Q: What does r²SCAN+rVV10 with HSE06 band edges give for Cmcm Nb2B3(010) on Cmcm InBr(010) (remark: this method failed a lab check: a barrier's change between two metals on one substrate)?
A: The Schottky barrier to the conduction band is -0.21 eV and the Schottky barrier to the valence band is 1.52 eV.

Task: estimate the r²SCAN with HSE06 band edges result for NiAl on β-Ga2O3(001) (remark: this method failed its lab check).
Answer: Schottky barrier to the conduction band 0.06 eV and Schottky barrier to the valence band 4.13 eV

Q: What does r²SCAN with hybrid band edges give for the interface between a-Pr₀.₇Ba₀.₃O₀.₈₂N₀.₃₅ and GaN (remark: a learned potential made the glass; this method failed a lab check: barrier for electrons; 4f levels left out)?
A: The conduction-band offset (Pr₀.₇Ba₀.₃O₀.₈₂N₀.₃₅ minus GaN) is 0.162 eV.

Task: estimate the r²SCAN+rVV10 with HSE06 band edges result for P63/mmc NbSe2(0001) on R-3m CuInO2(01-12) (remark: this method failed a lab check: a barrier's change between two metals on one substrate).
Answer: Schottky barrier to the conduction band 0.78 eV and Schottky barrier to the valence band 0.91 eV

Q: What does r²SCAN+rVV10 with HSE06 band edges give for the monolayer WSi₂N₄/V (110) interface (remark: this method failed a lab check: a barrier's change between two contacts, against spectra)?
A: The Schottky barrier to the conduction band is 0.47 eV and the Schottky barrier to the valence band is 2.224 eV.

Task: estimate the r²SCAN with HSE06 band edges result for a Li/AlN (101̄0) Schottky contact (remark: this method failed its lab check).
Answer: Schottky barrier to the conduction band 2.58 eV and Schottky barrier to the valence band 3.03 eV

Task: estimate the r²SCAN with HSE06 band edges result for a Nb₄N₅/AlN (0001̄) Schottky contact (remark: this method failed its lab check).
Answer: Schottky barrier to the conduction band 0.59 eV and Schottky barrier to the valence band 5.02 eV

Q: What does r²SCAN with HSE06 band edges give for a Ti₂Pd/CdTe (001) Schottky contact (remark: this method failed its lab check)?
A: The Schottky barrier to the conduction band is 0.16 eV and the Schottky barrier to the valence band is 1.09 eV.

Q: What does r²SCAN+rVV10 with HSE06 band edges give for Fm3̄m NbN (100)/P1̄ In₄Sn₃O₁₂ (011̄) (remark: this method failed a lab check: a barrier's change between two metals on one substrate)?
A: The Schottky barrier to the conduction band is -0.44 eV and the Schottky barrier to the valence band is 3.22 eV.

Task: estimate the HSE06 result for N occupying the Si site at the junction of C49 TiSi₂(021) with Si(110) (1.19×10¹⁴ cm⁻²) (remark: another sort of site lies lower; a lone dopant may differ; an idealized interface; the same calculation in r2SCAN failed its lab check).
Answer: electron Schottky barrier height 0.39 eV and p-type Schottky barrier height 0.76 eV

Task: estimate the r²SCAN with HSE06 band edges result for ZrNi2Ga on Ge(111) (remark: this method failed its lab check).
Answer: Schottky barrier to the conduction band 0.18 eV and Schottky barrier to the valence band 0.47 eV

Task: estimate the r²SCAN with HSE06 band edges result for Sc3Si5 on Si(001), with segregated Ba (remark: this method failed its lab check).
Answer: Schottky barrier to the conduction band 0.05 eV and Schottky barrier to the valence band 1.07 eV

Task: estimate the r²SCAN+rVV10 with HSE06 band edges result for C2/m TaSb2(20-1) on Pnma YAlO3(001) (remark: this method failed a lab check: a barrier's change between two metals on one substrate).
Answer: Schottky barrier to the conduction band 3.75 eV and Schottky barrier to the valence band 3.61 eV

Q: What does r²SCAN+rVV10 with HSE06 band edges give for P63/mmc Tc(10-10) on F-43m ZnTe(110) (remark: this method failed a lab check: a barrier's change between two metals on one substrate)?
A: The Schottky barrier to the conduction band is 0.87 eV and the Schottky barrier to the valence band is 1.16 eV.

Task: estimate the r²SCAN+rVV10 with HSE06 band edges result for Im3̄m Fe (110)/P3₁21 AlPO₄ (101̄0) (remark: this method failed a lab check: a barrier's change between two metals on one substrate).
Answer: Schottky barrier to the conduction band 1.70 eV and Schottky barrier to the valence band 6.14 eV

Q: What does r²SCAN with HSE06 band edges give for a ZrAg/O-terminated diamond (100) Schottky contact (remark: this method failed its lab check)?
A: The Schottky barrier to the conduction band is 3.15 eV and the Schottky barrier to the valence band is 2.14 eV.

Q: What does r²SCAN+rVV10 with HSE06 band edges give for a Co (0001) coating on orthorhombic perovskite-type CaTiO₃ (100)?
A: The Schottky barrier to the conduction band is 0.20 eV.

Q: What does r²SCAN+rVV10 with HSE06 band edges give for Pm3̄m LaCd (110)/R3̄m RbNdO₂ (101̄4) (remark: this method failed a lab check: a barrier's change between two metals on one substrate; 4f levels left out)?
A: The Schottky barrier to the conduction band is 0.52 eV and the Schottky barrier to the valence band is 4.27 eV.

Q: What does r²SCAN+rVV10 with HSE06 band edges give for Fd3̄m TiW (110) [bcc (110)]/Cmce BaSiN₂ (010) (remark: this method failed a lab check: a barrier's change between two metals on one substrate)?
A: The Schottky barrier to the conduction band is 3.69 eV and the Schottky barrier to the valence band is 0.45 eV.

Q: What does r²SCAN with HSE06 band edges give for a LaPd₃/AlN (101̄0) Schottky contact (remark: this method failed its lab check)?
A: The Schottky barrier to the conduction band is 2.48 eV and the Schottky barrier to the valence band is 3.13 eV.

Task: estimate the r²SCAN+rVV10 with HSE06 band edges result for Pm3̄m MgAg (111)/Imma SiB₃ (110) (remark: this method failed a lab check: a barrier's change between two metals on one substrate).
Answer: Schottky barrier to the conduction band 0.73 eV and Schottky barrier to the valence band 1.46 eV

Task: estimate the r²SCAN+rVV10 with HSE06 band edges result for Pd(111) on ZnAl2O4(001) (spinel structure).
Answer: Schottky barrier to the conduction band 3.23 eV

Task: estimate the r²SCAN with HSE06 band edges result for a V₂AlC/Ga₂AsSb (001) Schottky contact (remark: this method failed its lab check).
Answer: Schottky barrier to the conduction band -0.04 eV and Schottky barrier to the valence band 0.45 eV

Q: What does r²SCAN+rVV10 with HSE06 band edges give for Pm3̄m NiAl (110)/P3̄m1 CaMg₂Sb₂ (0001) (remark: this method failed a lab check: a barrier's change between two metals on one substrate)?
A: The Schottky barrier to the conduction band is 0.66 eV and the Schottky barrier to the valence band is 0.52 eV.

Q: What does r²SCAN with HSE06 band edges give for an Ag/AlGaSb₂ (110) Schottky contact (remark: this method failed a lab check: a barrier's change between two contacts on one III–V crystal; this method failed a lab check: a barrier's change between two nitrides or other such compounds on Si or Ge)?
A: The Schottky barrier to the conduction band is 0.51 eV and the Schottky barrier to the valence band is 0.33 eV.

Task: estimate the r²SCAN+rVV10 with HSE06 band edges result for Fm3̄m Ag (110)/C2/m Sc₂Si₂O₇ (010) (remark: this method failed a lab check: a barrier's change between two metals on one substrate).
Answer: Schottky barrier to the conduction band 2.50 eV and Schottky barrier to the valence band 3.89 eV

Task: estimate the r²SCAN+rVV10 with HSE06 band edges result for Fm-3m Fe3Si(111) on P-6m2 InSe(0001) (remark: this method failed a lab check: a barrier's change between two metals on one substrate).
Answer: Schottky barrier to the conduction band 0.83 eV and Schottky barrier to the valence band 0.27 eV

Task: estimate the r²SCAN+rVV10 with HSE06 band edges result for a Re (0001) coating on sinoite-type Si₂N₂O (110).
Answer: Schottky barrier to the conduction band 3.96 eV

Task: estimate the r²SCAN+rVV10 with HSE06 band edges result for Fm3̄m Rh (100)/P6₃mc ZnO (112̄0) (remark: this method failed a lab check: a barrier's change between two metals on one substrate).
Answer: Schottky barrier to the conduction band 0.20 eV and Schottky barrier to the valence band 2.32 eV

Task: estimate the r²SCAN with HSE06 band edges result for a NiBi₂/AlGaSb₂ (110) Schottky contact (remark: this method failed its lab check).
Answer: Schottky barrier to the conduction band 0.57 eV and Schottky barrier to the valence band 0.28 eV

Task: estimate the r²SCAN with HSE06 band edges result for BaGe on InAs(001) (remark: this method failed its lab check).
Answer: Schottky barrier to the conduction band -0.66 eV and Schottky barrier to the valence band 0.91 eV

Task: estimate the r²SCAN+rVV10 with HSE06 band edges result for P4₁2₁2 Ti₅Si₄ (001)/F4̄3m HoAuSn (100) (remark: this method failed a lab check: a barrier's change between two metals on one substrate; 4f levels left out).
Answer: Schottky barrier to the conduction band 0.25 eV and Schottky barrier to the valence band -0.21 eV